Q: What does r²SCAN ΔSCF on r²SCAN+rVV10 geometries give for a surface Al atom (bonded to 3 O and F, and to Cl of the adsorbate; 3.0 Å below the adsorbate-free surface's top heavy atom) beside intact adsorbed TiCl4 on a-Al2O3 with F coverage of 7.2 nm⁻² (adsorption density 0.90 nm⁻²) (remark: its lab check passed, but had no case like this; one small patch, and a learned potential made the glass; the surface is metastable, as it has a lower form; partly dissociated, with a bond stretched by over 18%; its calibration, in a metal, may not carry over; a bond of the surface opens)?
A: The Al 2p3/2 core-level binding energy (CLBE, from the surface's pre-adsorption vacuum level, aligned to one measured peak) is 81.16 eV.